With r2SCAN+rVV10, we obtain for a surface O atom (bonded to Si, and to Si of the adsorbate; 0.1 Å above the adsorbate-free surface's top heavy atom) beside the adsorbed product of the step O-SiH2(NEt2)* + H → O-SiH2* + HNEt2 (earlier: SiH2(NEt2)2 binds at O-H and loses NEt2 as HNEt2) on OH-terminated α-cristobalite SiO2(101) bearing 4.9 single Si–OH groups per square nanometer (coverage 0.61 per nm²) (remark: the product may have lower forms) a length of the O–Si bond of 1.61 Å and an interatomic distance of the O-Si bond (substrate to adsorbate) of 1.63 Å.